Si(100)-(2×1):F with F–Si–Si–F dimers, surface Si atom (bonded to 3 Si, and to C of the adsorbate; 1.4 Å below the adsorbate-free surface's top heavy atom) beside reacted AlEt3 (split into C4H10AlF (with F from the slab, on F) and C2H5 (on Si)), coverage = 0.85/nm2 | HSE06 ΔSCF on r²SCAN+rVV10 geometries (remark: its lab check passed, but had no case like this; other products may be lower) | binding energy E_b of the silicon 2p3/2 level with respect to the vacuum level of the surface without adsorbates (calibrated to one measured line) 105.77 eV | silicon 2p3/2 core-electron binding energy shift (ΔCEBE) from the same level in the substrate 0.05 eV
bare Ta(110), Si atom (in C3H9Si; bonded to 3 C, and to 3 Ta of the surface) of reacted SiHMe3 (split into C3H9Si (on Ta) and H (on Ta)), coverage 0.81 per nm² | r²SCAN ΔSCF on r²SCAN+rVV10 geometries (remark: its lab check passed, but had no case like this; other products may be lower) | Si 2p3/2 core-level binding energy (CLBE, Fermi-level reference, aligned to one measured peak) 99.79 eV
Si0.5Ge0.5(100) with OH and H coadsorbed at the Si and Ge sites, respectively, of every dimer, on alternate sides of the row, surface Si atom (bonded to 2 Si and Ge, and to F of the adsorbate; 2.9 Å below the adsorbate-free surface's top heavy atom) beside reacted ClF3 (split into Cl (on Si) and 3 × F (on Si)), coverage = 0.82/nm2 | HSE06 ΔSCF on r²SCAN+rVV10 geometries (remark: one random arrangement of the alloy; other products may be lower) | binding energy E_b of the silicon 2p3/2 level with respect to the vacuum level of the surface without adsorbates (calibrated to one measured line) 104.78 eV | silicon 2p3/2 core-electron binding energy shift (ΔCEBE) from the same level in the substrate 1.05 eV
bare (0001) face of beta-Si3N4, surface Si atom (bonded to 3 N, and to Xe of the adsorbate; 0.4 Å below the adsorbate-free surface's top heavy atom) beside reacted XeF2 (split into Xe (on Si) and 2 × F (on Si)), coverage = 0.67/nm2 | PBEsol ΔSCF on r²SCAN+rVV10 geometries (remark: its lab check passed, but had no case like this; the surface is metastable, as it has a lower form; other products may be lower; less sure, as electrons probably drifted into a level that the hole pulls down) | binding energy E_b of the silicon 2p3/2 level with respect to the vacuum level of the surface without adsorbates (calibrated to one measured line) 107.24 eV | silicon 2p3/2 core-electron binding energy shift (ΔCEBE) from the same level in the substrate 0.52 eV